DFT results

HISS gives N3≡Ga• + SH near the polar-face SiO2/GaN interface (0.7 Å deep in GaN, interface 1, Ga-face (0001) GaN/SiO2) (remark: one site in one model; a metastable level in HSE06; a lower structure may be missing; the passivant also bonds to other atoms; a nearby site is lower; a lower state of another sort isn't counted; its depth differs with its charge; the same calculation in HSE06 missed its lab check) an ε(+2/+1) − E_VBM, GaN of 1.94 eV and an ε(+1/0) − E_VBM, GaN of 1.03 eV. TASK gives C at the N site near the GaN(0001) interface with Al2O3 on top (1.5 Å deep in GaN, interface 1, Ga-face (0001) GaN/Al2O3) (remark: one site in one model; one charge is only metastable; the same calculation in HSE06 missed its lab check) an ε(+1/0) − E_VBM, GaN of -0.90 eV. r2SCAN meta-GGA gives an N dangling bond (backed by two Si and one Ga) with added F near the interface of Si3N4 on the polar faces of GaN (1.1 Å into the amorphous Si3N4 from interface 1, the Ga face, (0001), of GaN against Si3N4) (remark: one site in one model; one charge is only metastable; the glass itself may hold the carrier; a lower structure may be missing; the passivant doesn't stay bonded at the defect; the defect moves or rebonds away from this site; a nearby site is lower; a lower state of another sort isn't counted; the same calculation in HSE06 missed its lab check) an ε(0/-1) − E_VBM, GaN of -0.14 eV. r2SCAN meta-GGA predicts that an N vacancy near the interface of HfO2 on GaN(0001) (6.2 Å into the GaN from interface 2, the N face, (000-1), of GaN against HfO2, at a site bonded to 4 Ga) (remark: one site in one model; the same calculation in HSE06 missed its lab check) has an ε(+3/+1) − E_VBM, GaN of 0.03 eV. TASK gives an interstitial O atom near the interface of Al2SiO5 with GaN(0001) (0.0 Å into the amorphous Al2SiO5 from interface 2, the N face, (000-1), of GaN against Al2SiO5, bonded to 1 Al + 3 Ga at charge +2, bonded to 1 Ga + 2 Si at charge -2) (remark: one site in one model; the same calculation in HSE06 missed its lab check) an ε(0/-2) − E_VBM, GaN of 2.11 eV.